At the r2SCAN+D3(BJ) level, a neutral V_Br center (site 1 of 3) in K₂CuBr₃ in Pnma, no. 62 (48-atom cell, chemical potentials of the pure elements) (remark: doubtful: it includes the strain energy of another functional's geometry) shows a formation energy E_f of 4.27 eV.
According to rev-vdW-DF2, a Hg_Al center (site 1 of 2) in Ga₃Al₂N₄P in Cm, no. 8 (sublattice concentration 1/6) (remark: doubtful) has a total magnetic moment per cell of 0.112 μB and a largest on-site spin moment of 0.017 μB.
According to DFT (r2SCAN), a neutral V_Rb center (next to 4 Cu, 4 S and 1 Te) in Rb₂Cu₂STe in Amm2, no. 38 (36-atom simulation cell) has an average outward relaxation of the first-neighbor shell around the defect of 0.101 Å and a maximum host-atom displacement of 0.248 Å.
According to DFT (r2SCAN), RuRh3 in I4/mmm has an electronic density of states near the Fermi level (within about 0.4 eV) of 1.175 states/eV per atom.
According to DFT (r2SCAN), an As_S center (site 1 of 2) in Cu₂CdSiS₃Se in Cm, no. 8 (sublattice concentration 1/12) has a calculated largest energy gap near the Fermi level of 1.044 eV and a calculated highest occupied to lowest unoccupied eigenvalue gap of 0.000 eV.
According to DFT (PBEsol), a (100)-oriented Ru₃Ga₂Al surface in Cmmm, no. 65 (8.4 Å thick film) has a surface formation energy of 2.19 J m⁻².
According to r2SCAN+D3(BJ), a Te_S center (site 2 of 3) in Cu₂ZnSnS₃Se in P1, no. 1 (sublattice concentration 1/12) (remark: doubtful: it includes the strain energy of another functional's geometry) has an energy of substitution of 1.06 eV.
According to SOGGA, a (100)-oriented SrTcO₃ surface in C2/m, no. 12 (12.2 Å thick film) has a valence band maximum below the vacuum level of 3.33 eV.
According to hybrid DFT (HSE06), Ti₈AlSb₂ in C2/m, no. 12 (remark: doubtful: it includes the strain energy of another functional's geometry) has an E_form of -0.34 eV per atom.
According to MACE-MPA-0 (machine-learned potential), TaMoAs₄ in P2/m, no. 10 has a Θ_D (elastic) of 391.7 K.
According to MGGAC, In substituting for Sn (6-fold site) in CaSn2 in R-3m (1 in 16) has an electronic density of states near the Fermi level (within about 0.4 eV) of 0.107 states/eV per atom.
At the DFT (r2SCAN) level, a neutral Sb_P center (site 2 of 3) in In₇P₃As₃Sb in Imm2, no. 44 (28-atom cell, chemical potentials of the pure elements) shows a formation energy E_f of 0.45 eV.
At the DFT (LDA) level, an Au_Mg center in CsRbMg₂Bi₂ in P4mm, no. 99 (sublattice concentration 1/8) (remark: doubtful: it includes the strain energy of another functional's geometry) shows an energy of substitution of 1.21 eV.
At the r2SCAN+SOC level, the (10-10) surface of TiNbGe in P-62m (5.9 Å film) (remark: doubtful: it includes the strain energy of another functional's geometry) shows a surface formation energy of 2.45 J m⁻².
According to DFT (PBEsol), a neutral Hf_Zr center in Hf₃ZrP₄ in P3m1, no. 156 (32-atom cell, chemical potentials of the pure elements) has a formation energy E_f of 0.22 eV.
At the SCAN+rVV10 level, a neutral Te_Bi center (site 1 of 3) in Ge₂Bi₃SbTe₈ in P1, no. 1 (28-atom cell, chemical potentials of the pure elements) (remark: doubtful: it includes the strain energy of another functional's geometry) shows a formation energy E_f of 1.05 eV.